Within DFT (PBEsol), double perovskite strontium aluminum tantalate (#225) is found to have a median energy of the optical transitions of 8.699 eV.
Within hybrid DFT (HSE06), orthorhombic Zn₂Cd₂S₂SeTe (#39) is found to have a median energy of the optical transitions of 6.154 eV.
tetragonal CaCdMo₂O₈ (#82) (with the lattice vectors of SrCaMo₂O₈) was studied in DFT (r2SCAN), where its median energy of the optical transitions equals 7.444 eV.
Within DFT (r2SCAN), rhombohedral Rb₂KCu₃Bi₂ (#166) is found to have a median energy of the optical transitions of 3.067 eV.
Within OFR2, tetragonal BaAgPO₄ (#82) is found to have a median energy of the optical transitions of 9.956 eV.
Within DFT (PBEsol), orthorhombic AlBiSe (#62) (with the lattice vectors of AlBiTe) (remark: doubtful: it relaxed to a cell whose proportions differ from the given one's by over 8%) is found to have a median energy of the optical transitions of 3.136 eV.
Zn4SnGeO8 (C2/m) was studied in DFT (r2SCAN), where its median energy of the optical transitions equals 9.739 eV.
Within MS-B86bl, cubic NaCdF₃ (#221) is found to have a median energy of the optical transitions of 11.13 eV.
Within r²SCAN-L, Ca3In2O6 (I4/mmm) (at 3 GPa) is found to have a median energy of the optical transitions of 7.360 eV.
Within DFT (PBEsol), K2NiF4-type barium orthostannate (-1% axial strain in the [110] direction) is found to have a median energy of the optical transitions of 8.167 eV, an energy relative to the unstrained cell of 0.868 meV/atom and a uniaxial stress, positive in tension of -1.545 GPa.
tetragonal HfZr₃O₈ (#121) was studied in DFT (PBEsol), where its median energy of the optical transitions equals 8.179 eV.
Within TM, tetragonal Rb₂TlCl₅ (#107) (with the lattice vectors of Cs₂TlCl₅) is found to have a median energy of the optical transitions of 8.286 eV.
Within mBEEF, Al3BNP3 (Cm) (+1% biaxial strain in the (010) plane) is found to have a median energy of the optical transitions of 5.495 eV.
cubic CsLi₃Ta₄O₁₂ (#204) was studied in DFT (r2SCAN), where its median energy of the optical transitions equals 6.727 eV.
SiC (P3m1) (+0.75% shear strain between [11-20] and [0001]) was studied in HSE06+BSE, where its median energy of the optical transitions equals 7.240 eV.
Within DFT (r2SCAN), orthorhombic ZrTeF₂ (#59) (with the lattice vectors of ThTeF₂) is found to have a median energy of the optical transitions of 2.477 eV.